Calculated properties

the reaction SiCl4* → SiCl3* + Cl* on Co/Si-terminated CoSi(100) precovered with 2.6 acac per nm², 1.56 nm² cell, acac: acetylacetonate / rev-vdW-DF2 / Si-Cl distance in the transition state (breaking bond): 2.92 Å / magnitude of the transition state's imaginary frequency (rigid slab): 12 cm-1 / net Bader charge on the adsorbate in the transition state: -1.05 e / zero-point correction to the forward barrier: -0.06 eV
SiH₃Cl* → SiH₃* + Cl* on Si-terminated PtSi(011) (b < a < c) with 5.1 F nm⁻² preadsorbed, slab cell with a surface area of 1.58 nm² / rev-vdW-DF2 / Si-Cl distance in the transition state (breaking bond): 2.50 Å / magnitude of the transition state's imaginary frequency (rigid slab): 198 cm-1 / net Bader charge on the adsorbate in the transition state: -0.01 e / zero-point correction to the forward barrier: -0.01 eV